First-principles data

DFT-r2SCAN gives Hf3Zr3MnSb2 (P-62m) a formation energy per atom of -0.53 eV atom⁻¹.
DFT-r2SCAN predicts that CoRbS3Zr (P2_1/m, monoclinic) has an electron effective mass for density of states calculations of 1.0 m₀, an effective DOS N_c (T = 300 K) of 2.5e+19 cm^-3, a spacing of the two lowest conduction bands in the spin channel of the CBM of 0.24 eV, an effective mass of holes of 5.8 m₀, a m_h* (DOS) of 10 m₀ and a hole effective density of states (Nv) at 300 K of 8e+20 cm^-3.
DFT-r2SCAN gives Mo6TaV5 (Immm, orthorhombic) a plasma frequency of 7.17 eV, an RMS Fermi velocity of 6.94 ×10⁵ m/s, an interconnect figure of merit ρλ of 7.01 ×10⁻¹⁶ Ω m², a lowest free-carrier plasma energy of 6.61 eV, a ħω_p (max) of 7.69 eV and a resistivity × MFP along the best axis of 6.18 ×10⁻¹⁶ Ω m².
DFT-r2SCAN predicts that Gd2S3-type yttrium(III) oxide (Pnma, orthorhombic) has an electron effective mass for density of states calculations of 0.69 m₀, an effective DOS N_c (T = 300 K) of 1.4e+19 cm^-3, an energy separation between the two lowest conduction bands of 0.49 eV, an effective mass of holes of 2.6 m₀, a m_h* (DOS) of 5.6 m₀ and a hole effective density of states (Nv) at 300 K of 3.4e+20 cm^-3.
DFT-r2SCAN gives AgCa4Zn (P4/mmm, tetragonal) (remark: metallic, and in good metals electrons carry most of the heat) an electronic thermal conductivity from the Wiedemann–Franz law at 300 K of 41 W m⁻¹ K⁻¹, a bulk modulus divided by modulus of rigidity of 1.94, a longitudinal acoustic velocity of 3.89 km/s, a transverse acoustic velocity of 2.15 km/s, an average elastic wave velocity v_m of 2.40 km/s, a Debye characteristic temperature of 228 K and a minimal lattice thermal conductivity (k_min) of 0.47 W m⁻¹ K⁻¹.
DFT-r2SCAN predicts that Al (aluminium) has an optical reflectivity R at 450 nm of 89 %, an optical reflectivity R at 550 nm of 89 %, an optical reflectivity R at 633 nm of 86 % and an optical reflectivity R at 650 nm of 84 %.
r2SCAN+U predicts that Fe2GaO9Sr3 (P-3m1, trigonal) has an interband part of Im ε(ω) at a photon energy of 0.5 eV of 30, an interband part of Im ε(ω) at a photon energy of 0.75 eV of 16, an interband part of Im ε(ω) at a photon energy of 1 eV of 9.5, an interband part of Im ε(ω) at a photon energy of 1.25 eV of 7.4, an interband part of Im ε(ω) at a photon energy of 1.5 eV of 6.8 and an interband part of Im ε(ω) at a photon energy of 2 eV of 4.3.
DFT-r2SCAN predicts that Ti4NiZn5 (P4/mmm) has a spectral position of the reflectivity minimum of 510 nm and a reflectance at the local minimum of the reflection spectrum of 47 %.